First-principles data

tetragonal Mg3Ge2 (P43212, #96) by DFT-HSE06 → density of states N(E) averaged over approximately EF ± 0.4 eV 0.241 states/eV per atom
hexagonal WTiMo2Te8 (P-6m2, #187), neutral W vacancy, 48-atom cell by DFT-HSE06 → density of states N(E) averaged over approximately EF ± 0.4 eV 0.193 states/eV per atom
CoAu2CuSn4 (P3m1), neutral Cu-on-Au antisite (next to 1 Au, 1 Cu and 6 Sn), 32-atom cell by rMS-RPBEl → density of states N(E) averaged over approximately EF ± 0.4 eV 0.465 states/eV per atom
orthorhombic Sc5AsSe4 (Immm, #71) by DFT-HSE06 → density of states N(E) averaged over approximately EF ± 0.4 eV 0.449 states/eV per atom